Relaxed structures from a DFT study of Si on Ga's site at the Ga core of the Lomer edge dislocation in GaP (F-43m)

They can include metastable forms and reference structures, such as a clean host or a free molecule. Learned potentials proposed many of the starting structures, and made any amorphous part.

The defect in the dipole's cell (Ga279P280Si, charge +1), relaxed in r2SCAN:
560
Lattice="19.1433 -19.3605 -1.9294 19.1434 19.3605 1.9258 0 0 15.4207" pbc="T T T"
Ga 19.169 -17.302 -0.002
P 17.366 -15.867 -0.002
P 21.184 -15.919 -0.002
Ga 19.656 -11.773 -0.002
Ga 23.494 -11.806 -0.002
Ga 15.908 -11.67 -0.001
Ga 12.147 -11.505 -0.001
P 25.494 -10.458 -0.002
P 21.593 -10.387 -0.002
P 10.207 -10.255 -0.001
P 14.079 -10.259 -0.001
P 17.821 -10.336 -0.001
Ga 8.292 -6.416 0
Ga 12.115 -6.416 -0.001
Ga 15.875 -6.298 -0.009
Ga 19.589 -6.219 -0.006
Ga 23.451 -6.204 -0.007
Ga 27.387 -6.131 -0.002
Ga 31.329 -6.13 -0.003
P 10.205 -5.16 -0.001
P 6.459 -5.023 -0.002
P 13.952 -5.024 0.001
P 17.664 -4.817 -0.013
P 21.458 -4.814 -0.009
P 25.359 -4.773 -0.001
P 33.349 -4.772 -0.003
P 29.355 -4.658 -0.002
Ga 8.989 -1.191 -0.001
Ga 11.409 -1.191 0.001
Ga 5.321 -0.792 0
Ga 15.068 -0.79 0.008
Ga 1.468 -0.715 0
Ga 18.927 -0.681 0
Ga 22.837 -0.668 0.005
Ga 35.872 -0.67 -0.003
Ga 26.79 -0.576 -0.001
Ga 31.923 -0.575 -0.002
P 18.787 -18.647 1.926
Ga 21.396 -14.553 1.926
Ga 17.584 -14.507 1.926
P 23.406 -13.201 1.926
P 19.543 -13.138 1.926
P 15.837 -12.993 1.927
Ga 10.205 -8.965 1.927
Ga 14.072 -8.961 1.923
Ga 17.823 -8.994 1.925
Ga 21.597 -8.996 1.924
Ga 25.485 -9.024 1.924
P 8.27 -7.707 1.927
P 12.14 -7.705 1.926
P 15.952 -7.614 1.921
P 19.689 -7.583 1.924
P 23.528 -7.606 1.923
P 27.421 -7.566 1.926
Ga 10.202 -3.882 1.927
Ga 6.573 -3.717 1.927
Ga 13.829 -3.717 1.928
Ga 17.455 -3.476 1.926
Ga 21.283 -3.445 1.924
Ga 25.23 -3.373 1.926
Ga 33.483 -3.374 1.925
Ga 29.361 -3.226 1.925
P 8.447 -2.429 1.926
P 11.958 -2.427 1.928
P 4.916 -2.129 1.927
P 15.487 -2.126 1.929
P 19.277 -2.059 1.912
P 23.145 -2.032 1.927
P 35.558 -2.033 1.924
P 27.157 -1.928 1.926
P 31.553 -1.929 1.925
Ga 7.853 1.829 1.927
Ga 12.544 1.835 1.929
Ga 3.884 2.012 1.928
Ga 16.518 2.024 1.936
Ga 20.384 2.066 1.932
Ga 24.177 2.12 1.927
Ga 34.528 2.119 1.924
Ga 27.703 2.577 1.926
Ga 31.003 2.575 1.925
P 10.207 2.984 1.927
P 5.988 3.331 1.927
P 14.419 3.33 1.928
P 18.369 3.442 1.927
P 22.193 3.49 1.925
P 25.759 3.771 1.925
P 32.945 3.772 1.925
P 29.353 4.122 1.925
Ga 8.271 7.412 1.927
Ga 12.151 7.412 1.925
Ga 16.065 7.558 1.927
Ga 19.903 7.59 1.926
Ga 23.647 7.686 1.923
Ga 27.412 7.853 1.925
P 10.211 8.878 1.926
P 14.067 8.903 1.926
P 17.966 8.97 1.926
P 21.738 9.022 1.925
P 25.478 9.095 1.924
Ga 19.967 13.139 1.926
Ga 23.686 13.051 1.925
Ga 16.112 13.151 1.927
P 18.091 14.533 1.926
P 21.901 14.519 1.926
Ga 19.169 -17.302 3.853
P 17.366 -15.867 3.853
P 21.184 -15.92 3.853
Ga 19.656 -11.77 3.853
Ga 23.492 -11.804 3.853
Ga 15.909 -11.667 3.854
Ga 12.15 -11.501 3.854
P 25.491 -10.454 3.853
P 21.593 -10.383 3.853
P 10.207 -10.255 3.854
P 14.082 -10.252 3.854
P 17.821 -10.331 3.854
Ga 8.292 -6.416 3.854
Ga 12.115 -6.415 3.854
Ga 15.87 -6.306 3.854
Ga 19.59 -6.217 3.853
Ga 23.45 -6.204 3.853
Ga 27.385 -6.128 3.852
Ga 31.328 -6.129 3.852
P 10.204 -5.161 3.854
P 6.458 -5.025 3.854
P 13.951 -5.024 3.854
P 17.655 -4.832 3.853
P 21.464 -4.82 3.853
P 25.357 -4.771 3.852
P 33.349 -4.772 3.852
P 29.355 -4.658 3.852
Ga 8.989 -1.191 3.854
Ga 11.409 -1.189 3.854
Ga 5.32 -0.792 3.855
Ga 15.075 -0.785 3.854
Ga 1.468 -0.715 3.855
Ga 18.938 -0.705 3.853
Ga 22.833 -0.667 3.853
Ga 35.872 -0.67 3.852
Ga 26.788 -0.575 3.853
Ga 31.924 -0.575 3.852
P 7.422 0.514 3.854
P 12.98 0.517 3.854
P 3.517 0.666 3.855
P 16.886 0.666 3.853
P 20.768 0.712 3.853
P 24.659 0.785 3.853
P 34.046 0.786 3.852
P 28.233 1.295 3.852
P 30.473 1.294 3.852
Ga 10.207 4.451 3.855
Ga 6.15 4.714 3.855
Ga 14.26 4.719 3.854
Ga 18.159 4.814 3.854
Ga 21.975 4.855 3.853
Ga 25.661 5.093 3.853
Ga 33.044 5.094 3.852
Ga 29.354 5.37 3.853
P 8.247 5.969 3.855
P 12.167 5.969 3.854
P 16.15 6.159 3.854
P 20.015 6.22 3.853
P 23.722 6.364 3.853
P 27.419 6.571 3.853
P 31.287 6.575 3.854
Ga 10.213 10.322 3.854
Ga 14.077 10.335 3.854
Ga 17.962 10.362 3.854
Ga 21.735 10.363 3.853
Ga 25.487 10.389 3.853
P 16.03 11.746 3.854
P 23.611 11.734 3.852
P 12.143 11.795 3.854
P 19.869 11.768 3.853
Ga 18.274 15.908 3.854
Ga 22.091 15.876 3.853
P 20.273 17.295 3.853
P 18.788 -18.648 5.781
Ga 21.396 -14.553 5.78
Ga 17.584 -14.507 5.78
P 23.406 -13.201 5.78
P 19.544 -13.138 5.78
P 15.837 -12.993 5.781
Ga 10.206 -8.964 5.782
Ga 14.072 -8.96 5.784
Ga 17.823 -8.993 5.782
Ga 21.597 -8.995 5.782
Ga 25.485 -9.024 5.781
P 8.272 -7.705 5.782
P 12.141 -7.704 5.781
P 15.953 -7.613 5.786
P 19.689 -7.583 5.782
P 23.528 -7.606 5.782
P 27.421 -7.566 5.78
Ga 10.202 -3.882 5.781
Ga 6.573 -3.717 5.782
Ga 13.829 -3.716 5.78
Ga 17.455 -3.476 5.78
Ga 21.283 -3.445 5.782
Ga 25.23 -3.372 5.779
Ga 33.483 -3.374 5.78
Ga 29.361 -3.226 5.78
P 8.447 -2.429 5.781
P 11.958 -2.427 5.781
P 4.916 -2.129 5.782
P 15.487 -2.126 5.778
P 19.277 -2.059 5.794
P 23.145 -2.032 5.779
P 35.559 -2.033 5.779
P 27.157 -1.928 5.78
P 31.553 -1.928 5.78
Ga 7.854 1.829 5.782
Ga 12.544 1.835 5.779
Ga 3.884 2.012 5.783
Ga 16.518 2.024 5.771
Ga 20.384 2.066 5.774
Ga 24.177 2.12 5.779
Ga 34.528 2.119 5.779
Ga 27.703 2.576 5.779
Ga 31.003 2.575 5.78
P 10.207 2.984 5.782
P 5.988 3.331 5.782
P 14.419 3.33 5.78
P 18.369 3.441 5.78
P 22.193 3.49 5.781
P 25.759 3.771 5.78
P 32.945 3.771 5.78
P 29.353 4.122 5.78
Ga 8.27 7.414 5.783
Ga 12.15 7.412 5.784
Ga 16.065 7.558 5.78
Ga 19.903 7.59 5.781
Ga 23.648 7.686 5.783
Ga 27.412 7.854 5.781
P 10.21 8.878 5.783
P 14.067 8.903 5.782
P 17.966 8.971 5.782
P 21.739 9.023 5.781
P 25.479 9.096 5.782
Ga 23.685 13.05 5.78
Ga 19.966 13.138 5.781
Ga 16.111 13.151 5.781
P 18.09 14.532 5.781
P 21.9 14.519 5.781
Ga 19.169 -17.302 7.708
P 17.365 -15.868 7.708
P 21.184 -15.92 7.708
Ga 19.656 -11.773 7.708
Ga 23.494 -11.806 7.708
Ga 15.908 -11.67 7.709
Ga 12.147 -11.505 7.708
P 25.494 -10.458 7.707
P 21.593 -10.387 7.707
P 10.207 -10.255 7.709
P 14.079 -10.259 7.708
P 17.821 -10.336 7.708
Ga 8.293 -6.415 7.71
Ga 12.115 -6.416 7.708
Ga 15.875 -6.298 7.716
Ga 19.589 -6.219 7.712
Ga 23.451 -6.204 7.712
Ga 27.387 -6.131 7.707
Ga 31.329 -6.129 7.707
P 10.205 -5.16 7.709
P 6.46 -5.023 7.711
P 13.952 -5.024 7.707
P 17.664 -4.817 7.72
P 21.458 -4.814 7.715
P 25.359 -4.772 7.706
P 33.349 -4.772 7.707
P 29.355 -4.658 7.707
Ga 8.99 -1.191 7.708
Ga 11.41 -1.191 7.708
Ga 5.321 -0.792 7.71
Ga 15.068 -0.79 7.699
Ga 1.468 -0.715 7.71
Ga 18.927 -0.68 7.705
Ga 22.837 -0.668 7.701
Ga 35.872 -0.67 7.707
Ga 26.79 -0.576 7.706
Ga 31.924 -0.575 7.707
P 7.423 0.514 7.709
P 12.98 0.516 7.706
P 3.518 0.666 7.71
P 16.88 0.664 7.696
P 20.769 0.715 7.704
P 24.659 0.785 7.707
P 34.046 0.785 7.707
P 28.232 1.296 7.707
P 30.472 1.293 7.707
Ga 10.211 4.448 7.71
Ga 6.152 4.713 7.71
Ga 14.271 4.708 7.711
Ga 18.157 4.817 7.701
Ga 21.97 4.845 7.712
Ga 25.66 5.092 7.708
Ga 33.043 5.093 7.707
Ga 29.353 5.369 7.707
P 8.25 5.967 7.71
P 12.174 5.962 7.713
P 16.151 6.16 7.709
P 20.016 6.219 7.71
P 23.718 6.358 7.712
P 27.418 6.571 7.708
P 31.286 6.575 7.706
Ga 10.212 10.323 7.71
Ga 14.077 10.335 7.709
Ga 17.962 10.363 7.708
Ga 21.735 10.365 7.708
Ga 25.489 10.392 7.708
P 16.029 11.747 7.709
P 23.611 11.735 7.709
P 12.143 11.795 7.709
P 19.869 11.769 7.709
Ga 18.274 15.908 7.709
Ga 22.091 15.876 7.708
P 20.273 17.295 7.708
P 18.788 -18.647 9.636
Ga 21.397 -14.554 9.636
Ga 17.583 -14.508 9.636
P 23.407 -13.202 9.635
P 19.544 -13.14 9.635
P 15.837 -12.994 9.636
Ga 10.205 -8.965 9.637
Ga 14.067 -8.967 9.635
Ga 17.822 -9 9.636
Ga 21.599 -9.002 9.636
Ga 25.49 -9.029 9.634
P 8.272 -7.705 9.637
P 12.14 -7.705 9.636
P 15.948 -7.624 9.635
P 19.689 -7.592 9.635
P 23.532 -7.615 9.633
P 27.422 -7.567 9.635
Ga 10.203 -3.882 9.637
Ga 6.577 -3.714 9.639
Ga 13.823 -3.725 9.635
Ga 25.241 -3.381 9.634
Ga 33.484 -3.374 9.635
Ga 29.364 -3.228 9.635
P 8.452 -2.425 9.639
P 11.96 -2.428 9.635
P 4.918 -2.129 9.638
P 15.48 -2.13 9.628
P 23.152 -2.034 9.629
P 35.559 -2.033 9.635
P 27.158 -1.928 9.635
P 31.554 -1.929 9.635
Ga 7.856 1.828 9.637
Ga 12.558 1.828 9.636
Ga 3.885 2.012 9.638
Ga 16.553 2.003 9.618
Ga 20.365 2.068 9.615
Ga 24.176 2.117 9.633
Ga 34.527 2.119 9.634
Ga 27.701 2.577 9.633
Ga 31 2.574 9.636
P 10.215 2.98 9.638
P 5.99 3.33 9.637
P 14.441 3.313 9.644
P 18.371 3.449 9.636
P 22.186 3.476 9.648
P 25.756 3.77 9.636
P 32.943 3.771 9.635
P 29.351 4.122 9.635
Ga 8.272 7.412 9.637
Ga 12.152 7.412 9.638
Ga 16.067 7.559 9.636
Ga 19.903 7.592 9.635
Ga 23.649 7.69 9.636
Ga 27.412 7.854 9.635
P 10.212 8.878 9.637
P 14.068 8.903 9.637
P 17.966 8.972 9.637
P 21.738 9.024 9.636
P 25.48 9.098 9.636
Ga 19.967 13.139 9.636
Ga 23.687 13.051 9.636
Ga 16.112 13.151 9.637
P 18.091 14.533 9.636
P 21.901 14.52 9.636
Ga 17.44 -3.474 9.655
Ga 21.307 -3.457 9.657
P 19.265 -2.017 9.695
Ga 19.169 -17.302 11.564
P 17.365 -15.868 11.563
P 21.184 -15.92 11.563
Ga 19.657 -11.774 11.563
Ga 23.495 -11.808 11.563
Ga 15.907 -11.671 11.564
Ga 12.147 -11.505 11.564
P 25.495 -10.459 11.563
P 21.594 -10.389 11.563
P 10.207 -10.255 11.564
P 14.079 -10.259 11.564
P 17.821 -10.338 11.564
Ga 8.292 -6.415 11.565
Ga 12.114 -6.418 11.564
Ga 15.863 -6.316 11.564
Ga 19.587 -6.232 11.563
Ga 23.465 -6.221 11.563
Ga 27.39 -6.132 11.563
Ga 31.33 -6.13 11.563
P 10.205 -5.16 11.565
P 6.459 -5.024 11.565
P 13.951 -5.026 11.564
P 17.653 -4.843 11.563
P 21.47 -4.842 11.563
P 25.361 -4.775 11.563
P 33.35 -4.772 11.563
P 29.357 -4.659 11.563
Ga 9.002 -1.183 11.564
Ga 11.428 -1.19 11.565
Ga 5.322 -0.792 11.565
Ga 15.097 -0.818 11.564
Ga 1.469 -0.715 11.566
Si 18.97 -0.711 11.563
Ga 22.852 -0.7 11.563
Ga 35.872 -0.67 11.562
Ga 26.788 -0.579 11.563
Ga 31.923 -0.576 11.563
P 7.426 0.515 11.565
P 13.014 0.511 11.565
P 16.976 0.603 11.564
P 3.519 0.666 11.565
P 20.715 0.682 11.563
P 24.645 0.787 11.563
P 34.045 0.785 11.562
P 28.227 1.297 11.562
P 30.468 1.291 11.563
Ga 10.213 4.448 11.564
Ga 6.153 4.713 11.565
Ga 14.272 4.709 11.564
Ga 18.16 4.821 11.564
Ga 21.973 4.856 11.564
Ga 25.66 5.093 11.563
Ga 33.043 5.093 11.562
Ga 29.352 5.369 11.562
P 8.252 5.966 11.564
P 12.175 5.962 11.564
P 16.152 6.161 11.564
P 20.016 6.223 11.564
P 23.721 6.363 11.563
P 27.418 6.571 11.563
P 31.285 6.573 11.562
Ga 10.214 10.322 11.564
Ga 14.078 10.335 11.564
Ga 17.962 10.364 11.564
Ga 21.735 10.365 11.563
Ga 25.488 10.392 11.563
P 16.03 11.747 11.564
P 23.611 11.735 11.563
P 12.144 11.794 11.564
P 19.869 11.77 11.564
Ga 18.275 15.908 11.564
Ga 22.093 15.877 11.564
P 20.274 17.296 11.564
P 19.265 -2.017 13.431
P 18.787 -18.647 13.492
Ga 21.397 -14.554 13.491
Ga 17.583 -14.508 13.491
P 23.407 -13.202 13.491
P 19.543 -13.139 13.491
P 15.837 -12.994 13.492
Ga 10.205 -8.965 13.492
Ga 14.067 -8.967 13.493
Ga 17.822 -9 13.491
Ga 21.599 -9.002 13.49
Ga 25.49 -9.03 13.491
P 8.271 -7.706 13.492
P 12.14 -7.705 13.492
P 15.948 -7.624 13.493
P 19.689 -7.592 13.492
P 23.532 -7.615 13.492
P 27.422 -7.567 13.491
Ga 10.203 -3.882 13.492
Ga 6.577 -3.715 13.491
Ga 13.823 -3.724 13.494
Ga 17.44 -3.474 13.472
Ga 21.308 -3.457 13.469
Ga 25.241 -3.381 13.492
Ga 33.484 -3.374 13.49
Ga 29.364 -3.228 13.49
P 8.452 -2.425 13.489
P 11.959 -2.428 13.495
P 4.917 -2.129 13.493
P 15.48 -2.13 13.5
P 23.152 -2.034 13.498
P 35.559 -2.033 13.49
P 27.158 -1.928 13.491
P 31.554 -1.929 13.49
Ga 7.856 1.828 13.492
Ga 12.558 1.828 13.492
Ga 3.885 2.011 13.493
Ga 16.553 2.004 13.511
Ga 20.365 2.067 13.512
Ga 24.176 2.117 13.494
Ga 34.527 2.119 13.49
Ga 27.701 2.576 13.492
Ga 31 2.574 13.49
P 10.215 2.98 13.491
P 5.99 3.33 13.492
P 14.441 3.313 13.485
P 18.371 3.449 13.492
P 22.186 3.476 13.479
P 25.755 3.77 13.49
P 32.943 3.77 13.49
P 29.351 4.121 13.49
Ga 8.273 7.412 13.492
Ga 12.152 7.412 13.491
Ga 16.067 7.559 13.492
Ga 19.903 7.592 13.492
Ga 23.649 7.69 13.491
Ga 27.412 7.854 13.491
P 10.212 8.877 13.492
P 14.068 8.903 13.492
P 17.966 8.972 13.492
P 21.738 9.024 13.491
P 25.48 9.098 13.491
Ga 19.967 13.139 13.492
Ga 23.686 13.051 13.491
Ga 16.112 13.151 13.492
P 18.091 14.533 13.492
P 21.901 14.52 13.491
P 7.423 0.514 15.42
P 12.98 0.515 15.423
P 3.518 0.666 15.421
P 16.88 0.664 15.431
P 20.769 0.715 15.423
P 24.659 0.785 15.42
P 34.046 0.786 15.417
P 28.232 1.296 15.419
P 30.472 1.293 15.418
Ga 10.211 4.448 15.419
Ga 6.152 4.713 15.42
Ga 14.271 4.708 15.417
Ga 18.157 4.817 15.427
Ga 21.97 4.845 15.415
Ga 25.66 5.092 15.418
Ga 33.043 5.093 15.417
Ga 29.352 5.368 15.418
P 8.251 5.966 15.419
P 12.174 5.962 15.416
P 16.151 6.16 15.419
P 20.016 6.219 15.418
P 23.717 6.358 15.414
P 27.417 6.571 15.418
P 31.285 6.573 15.418
Ga 10.214 10.322 15.419
Ga 14.078 10.335 15.42
Ga 17.962 10.363 15.42
Ga 21.735 10.365 15.419
Ga 25.488 10.391 15.418
P 16.03 11.747 15.42
P 23.611 11.735 15.418
P 12.144 11.794 15.42
P 19.869 11.769 15.419
Ga 18.275 15.908 15.419
Ga 22.093 15.877 15.419
P 20.274 17.296 15.419
